Computed values

We ran r²SCAN on monoclinic SrZnB₂O₅ in C2 and found that its electron density of states mass is 0.51 m_e, its effective density of conduction states at 300 K is 9.2e+18 per cm³, its distance to the next conduction band is 1.90 eV, its hole mass is 3.4 m_e, its hole density of states mass is 7.0 m_e and its effective density of valence states at 300 K is 4.7e+20 per cm³.
When orthorhombic Ba₂NbO₃N in Immm is calculated with r²SCAN, the electron density of states mass is 1.1 m_e, the effective density of conduction states at 300 K is 2.8e+19 per cm³, the distance to the next conduction band is 1.02 eV, the hole mass is 0.39 m_e, the hole density of states mass is 1.2 m_e and the effective density of valence states at 300 K is 3.5e+19 per cm³.
We ran r2SCAN+rVV10 on triclinic C₈H₂₂Al₂F₂N₂O₈P₂ in P1̄ and found that its electron density of states mass is 1.1 m_e, its effective density of conduction states at 300 K is 3e+19 per cm³, its distance to the next conduction band is 0.86 eV, its hole mass is 20 m_e, its hole density of states mass is 12 m_e and its effective density of valence states at 300 K is 9.9e+20 per cm³.
When Cs2SrCd2S4 in C2/m is calculated with r2SCAN+rVV10, the electron density of states mass is 0.32 m_e, the effective density of conduction states at 300 K is 4.4e+18 per cm³, the distance to the next conduction band is 0.86 eV, the hole mass is 1.5 m_e, the hole density of states mass is 2.8 m_e and the effective density of valence states at 300 K is 1.2e+20 per cm³.